DFT results

Crystal & Space group & Case & Functional & Result & measured \\
\hline
rutile NbO₂ & - & - & DFT-PBE & crystal density 5.77 g cm⁻³; formation energy with respect to competing phases 33 meV atom⁻¹; cohesive energy E_c 6.92 eV atom⁻¹; Fermi-level density of states 0.53 per eV per atom & density = 5.9 g/cm³ (rutile type); NbO2 (tetragonal, I41/a): cohesive energy = 6.9272 eV per atom (0 K) \\
TlAuCl₂ & Pa3̄, No. 205 & non-spin-polarized & DFT-r2SCAN & crystal density 6.35 g cm⁻³; cohesive energy E_c 2.79 eV atom⁻¹ & - \\